First-principles data

* Be₅Zr in P6/mmm, hexagonal: PET-OMAD-S (machine-learned potential) elastic constant C44 145.6 GPa, ν_VRH 0.165, longitudinal wave velocity of the polycrystalline aggregate 8.136 km s⁻¹, isotropic aggregate VS 5.156 km s⁻¹, θD from the mean sound velocity 777.4 K
* Ti2NCl in P-6m2: PET-OMAD-S (machine-learned potential) elastic constant C44 118.4 GPa, ν_VRH 0.194, longitudinal wave velocity of the polycrystalline aggregate 7.523 km s⁻¹, isotropic aggregate VS 4.637 km s⁻¹, θD from the mean sound velocity 666.9 K
* Hf₂ZrWO₈ in P4̄m2, tetragonal: PET-OMat-S (machine-learned potential) elastic constant C44 56.22 GPa, ω_max(Γ) of the simulation cell 648.2 cm⁻¹, alloy formation enthalpy from the P4̄m2 parent compounds Hf₃WO₈ and Zr₃WO₈ -0.268 meV/atom, ν_VRH 0.279, longitudinal wave velocity of the polycrystalline aggregate 5.759 km s⁻¹, isotropic aggregate VS 3.187 km s⁻¹
* TaIrCo₂ in P4/mmm, tetragonal: PET-OMat-S (machine-learned potential) elastic constant C44 187.9 GPa, ν_VRH 0.249
* Co₂ZnSn in P4/mmm, tetragonal: MACE-MPA-0 (machine-learned potential) elastic constant C44 79.36 GPa
* Mg₂CdZnO₄ in P4/mmm, tetragonal: MACE-MPA-0 (machine-learned potential) elastic constant C44 77.57 GPa
* CoPtNi in P3m1: EAM (force field) elastic constant C44 53.81 GPa, ν_VRH 0.360
* ilmenite lithium niobate: PBEsol elastic constant C44 21.64 GPa, ν_VRH 0.304, longitudinal wave velocity of the polycrystalline aggregate 5.642 km s⁻¹, isotropic aggregate VS 2.991 km s⁻¹, θD from the mean sound velocity 447.3 K; vs experiment: LiNbO3 (R3c): longitudinal speed of sound 6.57 km/s (acoustic velocity for backward Brillouin scattering), transverse speed of sound 3.57 km/s, Debye temperature 583 K (4 to 10 K, calorimetric, niobium-rich crystal, heat capacity); LiNbO3 (trigonal, R3c): Poisson's ratio 0.258 (single crystal, 293 K, Hill average of single-crystal constants, adiabatic, resonance)
* CoAg in P4/nmm, tetragonal: PET-OMat-S (machine-learned potential) elastic constant C44 52.59 GPa, ν_VRH 0.349, longitudinal wave velocity of the polycrystalline aggregate 4.174 km s⁻¹, isotropic aggregate VS 2.011 km s⁻¹, θD from the mean sound velocity 276.5 K
* CaMg₄O₅ in R3̄m, rhombohedral: MACE-MPA-0+D3(BJ) (machine-learned potential) elastic constant C44 109.5 GPa
* CuAu-ordered Ga2PAs in P-4m2: r2SCAN elastic constant C44 66.15 GPa, ν_VRH 0.230, longitudinal wave velocity of the polycrystalline aggregate 5.620 km s⁻¹, isotropic aggregate VS 3.328 km s⁻¹, θD from the mean sound velocity 394.9 K
* In₂GaAlSb₄ in P4̄2m, tetragonal: PET-OMAD-S (machine-learned potential) elastic constant C44 30.33 GPa, ν_VRH 0.275, Vickers hardness predicted by an empirical model 3.506 GPa
* MgGaAl₁₄ in R3̄m, rhombohedral: SevenNet-0 (machine-learned potential) (remark: doubtful: it relaxed to a cell whose proportions differ from the given one's by over 8%) elastic constant C44 11.19 GPa, ω_max(Γ) of the simulation cell 245.2 cm⁻¹, alloy formation enthalpy from the R3̄m parent compounds MgAl₇ and GaAl₇ 0.304 meV/atom
* Ta₂AsP in P6̄m2, hexagonal: SevenNet-l3i5 (machine-learned potential) elastic constant C44 142.0 GPa
* potassium pentafluoroaluminate in P4/mmm, tetragonal: PBEsol elastic constant C44 12.04 GPa, ν_VRH 0.272, longitudinal wave velocity of the polycrystalline aggregate 4.428 km s⁻¹, isotropic aggregate VS 2.480 km s⁻¹, θD from the mean sound velocity 325.2 K
* ScLaBiFeO6 in R3: r2SCAN (remark: not the ground state) elastic constant C44 59.31 GPa, maximum site-projected spin moment 3.855 μB, alloy formation enthalpy from the R3 parent compounds ScBi₂FeO₆ and ScLa₂FeO₆ 6.908 meV/atom, ν_VRH 0.282, longitudinal wave velocity of the polycrystalline aggregate 5.478 km s⁻¹, isotropic aggregate VS 3.016 km s⁻¹